DFT results

RaCrO4 (I4_1/a) was studied in HSE06, where its calculated smallest direct gap equals 4.20 eV and its calculated SOC-corrected band gap equals 4.15 eV. Ba2CoO4 (Pnma) was studied in HSE06, where its calculated smallest direct gap equals 3.20 eV, its mass per unit volume equals 5.58 g/cm3 and its ΔE vs. competing phases equals -37 meV/atom. Ag2HgSnTe2Se2 (P1) was studied in HSE06+D3, where its calculated smallest direct gap equals 0.62 eV, its calculated SOC-corrected band gap equals 0.48 eV, its mass per unit volume equals 6.69 g/cm3 and its ΔE vs. competing phases equals 53 meV/atom. Within HSE06, half-Heusler LiMgSb (F-43m) is found to have a calculated smallest direct gap of 2.18 eV and a calculated SOC-corrected band gap of 1.26 eV. Within r2SCAN+rVV10, sphalerite zinc telluride (spin-unpolarized) is found to have a calculated smallest direct gap of 1.83 eV. Experimentally, ZnTe (zinc blende, F-43m) has a band gap of 2.25 eV. Cs3Bi2I6Br3 (P-3m1) was studied in HSE06, where its calculated smallest direct gap equals 2.56 eV and its calculated SOC-corrected band gap equals 1.76 eV. Experimentally, Cs3Bi2I6Br3 (P-3m1) has an optical gap of 2.05 eV and a band gap of 2.04 eV (P-3m). Within HSE06, In4SnTe7 (Pmn21) is found to have a calculated smallest direct gap of 1.53 eV and a calculated SOC-corrected band gap of 1.43 eV. Within HSE06, Bi2O2(SO3) (P1) (spin-unpolarized) is found to have a calculated smallest direct gap of 3.68 eV and a mass per unit volume of 7.64 g/cm3. Within HSE06, Lu4Ti3O12 (P-1) is found to have a calculated smallest direct gap of 4.42 eV and a calculated SOC-corrected band gap of 4.34 eV. Within HSE06+D3, zirconium disulfide (ZrS2) (P-3m1) is found to have a calculated smallest direct gap of 2.21 eV, a calculated SOC-corrected band gap of 1.37 eV, a mass per unit volume of 4.02 g/cm3 and a ΔE vs. competing phases of -48 meV/atom. Experimentally, it has a band gap of 1.68 eV (1T) and a density of 3.87 g/cm³ (C6 (CdI2 type), 298 K). Within HSE06, Rb2TiW3O12 (R-3m) is found to have a calculated smallest direct gap of 3.95 eV. Within HSE06, Ca5Ga6O14 (Cmc2_1) is found to have a calculated smallest direct gap of 4.90 eV, a calculated SOC-corrected band gap of 4.90 eV, a mass per unit volume of 4.10 g/cm3 and a ΔE vs. competing phases of -2 meV/atom. CsHf2(PO4)3 (R-3c) was studied in HSE06, where its calculated smallest direct gap equals 7.12 eV. Ba3CdTa2O9 (P-3m1) was studied in HSE06, where its calculated smallest direct gap equals 5.28 eV and its calculated SOC-corrected band gap equals 4.99 eV. CuCd2GaSe4 (I-42m) was studied in HSE06, where its calculated smallest direct gap equals 1.36 eV and its calculated SOC-corrected band gap equals 1.26 eV. TeSe3O (P1) was studied in HSE06, where its calculated smallest direct gap equals 2.11 eV.